First-principles data

Calculations on ordered SrHf0.5Ti0.5O3 (space group Fm-3m, No. 225) with SevenNet-l3i5 (machine-learned potential) (remark: doubtful: the cell and its end members may not have kept one structure) yield a mixing enthalpy with respect to Pm-3m SrTiO3 and Pm-3m SrHfO3 of 5.924 meV/atom.